DFT results

Formula; Case; Theory; Remark; Result
the aqueous conversion of [Ce(C5H7O2)(OH)(H2O)5]⁺ (dodecahedral, doublet, ligand bound by 2 carbonyl O) to [Ce(C5H7O2)(OH)(H2O)4]⁺ (pentagonal bipyramidal, doublet, ligand bound by 2 carbonyl O); "balanced by liquid water; ligand, in any protonation state: acetylacetonate"; LC-ωPBE-D3(BJ)/SMD//B3LYP-D4 with no outer waters; not checked against measurements; standard Gibbs energy change at 25 °C -8.9 kJ/mol
reaction step from AlH₃* and RhCl₃* to AlH₃Cl* and RhCl₂* on the Rh(111) facet; -; harmonic transition-state theory on r²SCAN+rVV10//rev-vdW-DF2; "the same calculation in rev-vdW-DF2 missed its lab check on barriers; the barrier may be far too high, as the path may not begin at the reactant's lowest pose; the slab's lower magnetic state isn't used"; "log10 of the forward rate constant in s⁻¹ (200 °C, per site at unit coverages) 7.2; log10 of the forward rate constant in s⁻¹ (300 °C, per site at unit coverages) 8.0; log10 of the forward rate constant in s⁻¹ (400 °C, per site at unit coverages) 8.6; log10 of the backward rate constant in s⁻¹ (300 °C, per site at unit coverages) -1.1"
N_Se in free-standing puckered monolayer GeSe; -; hybrid DFT (HSE06); such sites, shapes and spins missed their lab check; "net spin moment (charge -1) 0.0 μB; distance from the N atom to its nearest neighbour, Ge (charge -1) 1.89 Å; Bader charge of the N atom (charge -1) -1.63 e"
Cl-terminated Si(100)-(2×1) (one Cl per dimer atom) vs. a-SiO₂ (4.1 OH/nm²); initial uptake of SiHCl3 with no inhibitor, gas-phase precursor at a pressure of 10 Pa; transition-state theory on optB88-vdW//r²SCAN+rVV10 (no better than guessing on published processes); "r2SCAN+rVV10 missed its lab check on sticking probabilities; first steps on ideal surfaces, not a film's selectivity; one patch of a glass that a learned potential made; the limits are for a further step that takes 1 s or no time; the slab has a lower form; this approach missed its lab check on selectivity; uptake on Cl-terminated Si may be too high"; "lower limit of log10 of the uptake rate on Cl-terminated Si over that on SiO2 (400 °C) -23.1; lower limit of log10 of the uptake rate on Cl-terminated Si over that on SiO2 (500 °C) -21.6; lower limit of log10 of the uptake rate on Cl-terminated Si over that on SiO2 (600 °C) -20.5; upper limit of log10 of the uptake rate on Cl-terminated Si over that on SiO2 (400 °C) -9.6; upper limit of log10 of the uptake rate on Cl-terminated Si over that on SiO2 (500 °C) -8.2; upper limit of log10 of the uptake rate on Cl-terminated Si over that on SiO2 (600 °C) -7.1"